Formula & System & Functional & Remark & Result \\
\hline
amorphous GaZnO_x (Ga/Zn = 2/1) & O atom (bonded to 3 Ga; 2.78 Å from the defect) at interstitial H (charge -1; as H on metal; nearest metals Zn at 1.7 Å, Ga at 1.7 Å, Ga at 2.8 Å, Ga at 3.0 Å and Ga at 3.4 Å) & DFT (r2SCAN) & such values missed their lab check; a learned potential made the glass; usually not the lowest form at this charge & ¹⁷O quadrupolar coupling constant C_Q 5.98 MHz; EFG tensor asymmetry 0.20 \\
amorphous InGaO_x (In/Ga = 1/5) & O atom (bonded to 1 In and 2 Ga; to 2 Ga without the defect; 3.34 Å from the defect) at interstitial H (charge -1; as a hydroxyl; nearest metals Ga at 2.4 Å, In at 2.6 Å, Ga at 2.6 Å, Ga at 2.9 Å and In at 3.2 Å) & DFT (r2SCAN) & such values missed their lab check; a learned potential made the glass; metals trap two of the electrons, and in HSE06 such forms are almost never as stable as charge +1; includes a lasting rearrangement of the glass; the sign means little, as η is near 1 & ¹⁷O quadrupolar coupling constant C_Q 3.64 MHz; EFG tensor asymmetry 0.98 \\
amorphous phase of In-Ga-Zn-O with 10:1:1 cation stoichiometry & O atom (bonded to 3 In and 1 Ga at 1.89 to 2.51 Å), no defects, quench #5 & LAK on r2SCAN geometries & such values missed their lab check; a learned potential made the glass & ¹⁷O quadrupolar coupling constant C_Q -1.27 MHz \\
amorphous InGaO_x (In/Ga = 2/1) & O atom (bonded to 2 In and 1 Ga; 3.44 Å from the defect) at an O vacancy holding one H (charge +1; as H on metal; the missing O was bonded to 4 In; nearest metals In at 2.2 Å, In at 2.2 Å, In at 2.5 Å, In at 2.6 Å and Ga at 3.6 Å) & HSE06 on r2SCAN geometries & such values missed their lab check; a learned potential made the glass & ¹⁷O quadrupolar coupling constant C_Q 4.49 MHz \\
amorphous InGaO_x (In/Ga = 1/2) & O atom (bonded to 1 In and 2 Ga; 3.97 Å from the defect) at interstitial H (charge -1; as H on metal; nearest metals Ga at 1.6 Å, In at 2.5 Å, Ga at 2.7 Å, Ga at 2.8 Å and In at 3.5 Å) & DFT (r2SCAN) & such values missed their lab check; a learned potential made the glass; usually not the lowest form at this charge; includes a lasting rearrangement of the glass & ¹⁷O quadrupolar coupling constant C_Q 3.00 MHz; EFG tensor asymmetry 0.70 \\
amorphous GaZnO_x (Ga/Zn = 1/1) & O atom (of a hydroxyl; neighbours Zn at 1.99 Å (which has 4 O), Zn at 2.01 Å (4 O), Zn at 2.18 Å (3 O); H at 0.992 Å; 0.99 Å from the defect) at interstitial H (charge -1; as a hydroxyl; nearest metals Zn at 2.3 Å, Zn at 2.5 Å, Zn at 2.6 Å, Zn at 2.6 Å and Ga at 2.8 Å) & LAK on r2SCAN geometries & such values missed their lab check; a learned potential made the glass; metals trap two of the electrons; the sign means little, as η is near 1 & ¹⁷O quadrupolar coupling constant C_Q -4.47 MHz; EFG tensor asymmetry 0.95 \\
a-Ga2O3 & O atom (bonded to 3 Ga; 3.74 Å from the defect) at interstitial H (charge +1; as a hydroxyl; nearest metals Ga at 2.4 Å, Ga at 2.5 Å, Ga at 2.7 Å, Ga at 3.0 Å and Ga at 3.5 Å) & HSE06 on r2SCAN geometries & such values missed their lab check; a learned potential made the glass; includes a lasting rearrangement of the glass & ¹⁷O quadrupolar coupling constant C_Q 2.84 MHz \\
amorphous phase of In-Ga-Zn-O with 3:2:1 cation stoichiometry & O atom (bonded to 1 In and 2 Ga; 2.74 Å from the defect) at an O vacancy holding two H (charge 0; as two H on metals; the missing O was bonded to 1 In, 1 Ga and 1 Zn; nearest metals Ga at 1.8 Å, Zn at 1.9 Å, In at 2.2 Å, Ga at 3.2 Å and Ga at 3.5 Å) & HSE06 on r2SCAN geometries & such values missed their lab check; a learned potential made the glass & ¹⁷O quadrupolar coupling constant C_Q 5.48 MHz \\
amorphous Ga-Zn oxide (Ga:Zn = 5:1) & O atom (bonded to 3 Ga; 2.88 Å from the defect) at an O vacancy holding two H (charge +2; as one H on metal and a hydroxyl; the missing O was bonded to 2 Ga and 1 Zn; nearest metals Ga at 1.8 Å, Ga at 2.1 Å, Zn at 2.5 Å, Ga at 2.9 Å and Ga at 3.1 Å) & HSE06 on r2SCAN geometries & such values missed their lab check; a learned potential made the glass & ¹⁷O quadrupolar coupling constant C_Q 6.00 MHz \\
amorphous In-Ga-Zn oxide (In:Ga:Zn = 1:2:1) & O atom (bonded to 3 Ga; 3.81 Å from the defect) at interstitial H (charge +1; as a hydroxyl; nearest metals Ga at 2.4 Å, Ga at 2.4 Å, Zn at 2.6 Å, Zn at 2.7 Å and In at 2.8 Å) & DFT (r2SCAN) & such values missed their lab check; a learned potential made the glass & ¹⁷O quadrupolar coupling constant C_Q 6.07 MHz; EFG tensor asymmetry 0.04 \\
amorphous Ga-Zn oxide (Ga:Zn = 1:2) & O atom (bonded to 1 Ga and 3 Zn; 3.30 Å from the defect) at an O vacancy holding one H (charge +1; as H on metal; the missing O was bonded to 2 Ga and 1 Zn; nearest metals Zn at 1.9 Å, Ga at 2.0 Å, Ga at 2.4 Å, Zn at 3.2 Å and Ga at 3.3 Å) & HSE06 on r2SCAN geometries & such values missed their lab check; a learned potential made the glass & ¹⁷O quadrupolar coupling constant C_Q 2.16 MHz \\
amorphous InZnO_x (In/Zn = 2/1) & O atom (bonded to 2 In and 2 Zn; 2.70 Å from the defect) at interstitial H (charge -1; as a hydroxyl; nearest metals Zn at 2.4 Å, In at 2.5 Å, Zn at 2.6 Å, In at 2.8 Å and In at 3.1 Å) & HSE06 on r2SCAN geometries & such values missed their lab check; a learned potential made the glass; metals trap two of the electrons, and in HSE06 such forms are almost never as stable as charge +1; includes a lasting rearrangement of the glass & ¹⁷O quadrupolar coupling constant C_Q 2.00 MHz \\
amorphous InGaO_x (In/Ga = 1/1) & O atom (bonded to 2 In and 2 Ga; 3.87 Å from the defect) at an O vacancy holding two H (charge 0; as two H on metals; the missing O was bonded to 3 In and 1 Ga; nearest metals In at 1.9 Å, In at 2.1 Å, Ga at 2.4 Å, In at 2.5 Å and In at 3.9 Å) & HSE06 on r2SCAN geometries & such values missed their lab check; a learned potential made the glass; the sign means little, as η is near 1 & ¹⁷O quadrupolar coupling constant C_Q -2.41 MHz \\
amorphous InZnO_x (In/Zn = 1/1) & O atom (bonded to 1 In and 3 Zn; 3.35 Å from the defect) at an O vacancy (charge 0; the missing O was bonded to 1 In and 2 Zn; nearest metals Zn at 1.7 Å, In at 1.8 Å, Zn at 2.3 Å, Zn at 3.4 Å and Zn at 3.5 Å) & LAK on r2SCAN geometries & such values missed their lab check; a learned potential made the glass; the structure isn't a minimum in HSE06 & ¹⁷O quadrupolar coupling constant C_Q -1.46 MHz \\
amorphous In-Ga oxide (In:Ga = 3:1) & O atom (bonded to 4 In; 2.70 Å from the defect) at interstitial H (charge -1; as a hydroxyl; nearest metals In at 2.6 Å, In at 2.6 Å, In at 2.9 Å, In at 3.2 Å and In at 3.5 Å) & DFT (r2SCAN) & such values missed their lab check; a learned potential made the glass; metals trap two of the electrons, and in HSE06 such forms are almost never as stable as charge +1 & ¹⁷O quadrupolar coupling constant C_Q 2.69 MHz; EFG tensor asymmetry 0.69 \\
amorphous phase of In-Ga-Zn-O with 5:1:3 cation stoichiometry & O atom (bonded to 4 In; 3.03 Å from the defect) at an O vacancy (charge +2; the missing O was bonded to 2 In and 2 Zn; nearest metals Zn at 1.8 Å, Zn at 2.0 Å, In at 2.4 Å, In at 2.4 Å and Ga at 3.1 Å) & HSE06 on r2SCAN geometries & such values missed their lab check; a learned potential made the glass; includes a lasting rearrangement of the glass; the sign means little, as η is near 1 & ¹⁷O quadrupolar coupling constant C_Q 2.76 MHz \\
amorphous In-Zn oxide (In:Zn = 1:2) & O atom (bonded to 2 In and 2 Zn; 3.98 Å from the defect) at interstitial H (charge -1; as a hydroxyl; nearest metals Zn at 2.3 Å, Zn at 2.5 Å, In at 2.6 Å, In at 2.6 Å and In at 2.8 Å) & LAK on r2SCAN geometries & such values missed their lab check; a learned potential made the glass; it may ionize in a larger cell; metals trap two of the electrons, and in HSE06 such forms are almost never as stable as charge +1; includes a lasting rearrangement of the glass; the sign means little, as η is near 1 & ¹⁷O quadrupolar coupling constant C_Q 1.35 MHz \\
amorphous In-Zn oxide (In:Zn = 5:1) & O atom (bonded to 3 In and 1 Zn at 2.10 to 2.12 Å), defect-free, quenched sample 5 & r2SCAN with semicore states & such values missed their lab check; a learned potential made the glass & ¹⁷O quadrupolar coupling constant C_Q -1.92 MHz \\
amorphous phase of In-Ga-Zn-O with 1:3:2 cation stoichiometry & O atom (bonded to 1 In, 2 Ga and 1 Zn; to 1 In and 2 Ga without the defect; 3.36 Å from the defect) at an O vacancy (charge +2; the missing O was bonded to 3 Ga; nearest metals Ga at 1.9 Å, Ga at 2.1 Å, Ga at 2.4 Å, Ga at 3.3 Å and Ga at 3.3 Å) & DFT (r2SCAN) & such values missed their lab check; a learned potential made the glass; includes a lasting rearrangement of the glass & ¹⁷O quadrupolar coupling constant C_Q 2.21 MHz; EFG tensor asymmetry 0.74 \\
amorphous phase of In-Ga-Zn-O with 1:1:2 cation stoichiometry & O atom (bonded to 2 Ga and 1 Zn; 3.37 Å from the defect) at an O vacancy with one H 2.2 Å away (charge -1; as H on metal; the missing O was bonded to 2 Ga and 1 Zn; the metals nearest to the vacant site are Ga at 1.6 Å, Zn at 1.7 Å, Ga at 2.7 Å, Zn at 3.1 Å and Zn at 3.2 Å) & DFT (r2SCAN) & such values missed their lab check; a learned potential made the glass; metals trap two of the electrons, and in HSE06 such forms are almost never as stable as charge +1; includes a lasting rearrangement of the glass & ¹⁷O quadrupolar coupling constant C_Q 5.21 MHz; EFG tensor asymmetry 0.54 \\
amorphous InGaZnO4 & O atom (bonded to 3 In; 3.11 Å from the defect) (the higher in coupling of 2 such) at an O vacancy with one H 2.6 Å away (charge -1; as H on metal; the missing O was bonded to 1 In, 1 Ga and 1 Zn; the metals nearest to the vacant site are In at 1.5 Å, Ga at 1.6 Å, Ga at 2.6 Å, Ga at 3.5 Å and Ga at 3.6 Å) & HSE06 on r2SCAN geometries & such values missed their lab check; a learned potential made the glass; the structure isn't a minimum in HSE06; metals trap two of the electrons, and in HSE06 such forms are almost never as stable as charge +1 & ¹⁷O quadrupolar coupling constant C_Q 5.36 MHz \\
amorphous InZnO_x (In/Zn = 1/3) & O atom (bonded to 1 In and 3 Zn; 2.92 Å from the defect) at two interstitial H from a split H2 (charge 0; as one H on metal and a hydroxyl; the metals nearest to either H are Zn at 1.6 Å, Zn at 2.3 Å, Zn at 2.4 Å, Zn at 2.4 Å and Zn at 2.6 Å) & LAK on r2SCAN geometries & such values missed their lab check; a learned potential made the glass & ¹⁷O quadrupolar coupling constant C_Q 1.53 MHz \\
amorphous phase of In-Ga-Zn-O with 3:1:1 cation stoichiometry & O atom (bonded to 3 In and 1 Zn; 3.51 Å from the defect) at interstitial H (charge -1; as H on metal; nearest metals Ga at 1.8 Å, In at 1.9 Å, Zn at 3.0 Å, In at 3.4 Å and In at 3.4 Å) & HSE06 on r2SCAN geometries & such values missed their lab check; a learned potential made the glass; usually not the lowest form at this charge & ¹⁷O quadrupolar coupling constant C_Q 2.26 MHz \\
amorphous phase of In-Ga-Zn-O with 1:4:1 cation stoichiometry & O atom (bonded to 1 In, 2 Ga and 1 Zn; to 1 In and 2 Ga without the defect; 2.52 Å from the defect) at an O vacancy holding two H (charge 0; as two H on metals; the missing O was bonded to 3 Ga and 1 Zn; nearest metals Ga at 1.7 Å, Ga at 2.0 Å, Ga at 2.4 Å, Zn at 2.7 Å and Ga at 3.5 Å) & LAK on r2SCAN geometries & such values missed their lab check; a learned potential made the glass & ¹⁷O quadrupolar coupling constant C_Q 4.33 MHz \\
amorphous phase of In-Ga-Zn-O with 2:3:1 cation stoichiometry & O atom (bonded to 3 In and 1 Ga; 3.38 Å from the defect) at an O vacancy (charge +2; the missing O was bonded to 1 In and 2 Ga; nearest metals Ga at 2.3 Å, Ga at 2.4 Å, In at 2.6 Å, Zn at 2.8 Å and Ga at 3.1 Å) & DFT (r2SCAN) & such values missed their lab check; a learned potential made the glass; includes a lasting rearrangement of the glass & ¹⁷O quadrupolar coupling constant C_Q 2.63 MHz; EFG tensor asymmetry 0.55 \\
amorphous phase of In-Ga-Zn-O with 3:1:2 cation stoichiometry & O atom (bonded to 3 In and 1 Ga; 3.72 Å from the defect) at an O vacancy holding two H (charge +2; as one H on metal and a hydroxyl; the missing O was bonded to 1 In and 2 Zn; nearest metals Zn at 1.9 Å, Zn at 2.0 Å, In at 2.1 Å, In at 3.3 Å and Ga at 3.4 Å) & DFT (r2SCAN) & such values missed their lab check; a learned potential made the glass & ¹⁷O quadrupolar coupling constant C_Q 1.66 MHz; EFG tensor asymmetry 0.32 \\
amorphous Ga-Zn oxide (Ga:Zn = 1:5) & O atom (bonded to 3 Zn; 2.77 Å from the defect) at interstitial H (charge -1; as a hydroxyl; nearest metals Zn at 2.5 Å, Zn at 2.5 Å, Zn at 3.3 Å, Zn at 3.4 Å and Zn at 3.6 Å) & HSE06 on r2SCAN geometries & such values missed their lab check; a learned potential made the glass; it may ionize in a larger cell; metals trap two of the electrons, and in HSE06 such forms are almost never as stable as charge +1 & ¹⁷O quadrupolar coupling constant C_Q 4.23 MHz \\
amorphous phase of In-Ga-Zn-O with 1:3:6 cation stoichiometry & O atom (bonded to 4 Zn; 3.86 Å from the defect) at an O vacancy holding one H (charge -1; as H on metal; the missing O was bonded to 1 Ga and 3 Zn; nearest metals Zn at 1.5 Å, Ga at 1.7 Å, Zn at 2.0 Å, Zn at 2.3 Å and Ga at 3.4 Å) & HSE06 on r2SCAN geometries & such values missed their lab check; a learned potential made the glass; metals trap two of the electrons, and in HSE06 such forms are almost never as stable as charge +1 & ¹⁷O quadrupolar coupling constant C_Q 4.43 MHz \\
amorphous phase of In-Ga-Zn-O with 1:1:4 cation stoichiometry & O atom (bonded to 1 In and 3 Zn; 2.92 Å from the defect) at an O vacancy holding two H (charge 0; as two H on metals; the missing O was bonded to 2 In and 2 Zn; nearest metals In at 2.0 Å, Zn at 2.1 Å, Zn at 2.2 Å, In at 2.9 Å and Ga at 3.1 Å) & HSE06 on r2SCAN geometries & such values missed their lab check; a learned potential made the glass & ¹⁷O quadrupolar coupling constant C_Q 2.48 MHz \\
amorphous phase of In-Ga-Zn-O with 2:1:2 cation stoichiometry & O atom (bonded to 2 In, 1 Ga and 1 Zn; 3.22 Å from the defect) at an O vacancy with one H 2.2 Å away (charge -1; as H on metal; the missing O was bonded to 3 In and 1 Ga; the metals nearest to the vacant site are Ga at 1.6 Å, In at 2.2 Å, In at 2.5 Å, In at 2.5 Å and Ga at 3.4 Å) & LAK on r2SCAN geometries & such values missed their lab check; a learned potential made the glass; it may ionize in a larger cell; metals trap two of the electrons, and in HSE06 such forms are almost never as stable as charge +1 & ¹⁷O quadrupolar coupling constant C_Q 2.86 MHz \\
amorphous In-Ga-Zn oxide (In:Ga:Zn = 5:1:6) & O atom (bonded to 3 In and 1 Zn; 3.20 Å from the defect) at an O vacancy holding one H (charge +1; as H on metal; the missing O was bonded to 4 Zn; nearest metals Zn at 1.9 Å, Zn at 1.9 Å, Zn at 1.9 Å, Zn at 2.2 Å and Ga at 3.4 Å) & DFT (r2SCAN) & such values missed their lab check; a learned potential made the glass; the sign means little, as η is near 1 & ¹⁷O quadrupolar coupling constant C_Q -1.88 MHz; EFG tensor asymmetry 0.93 \\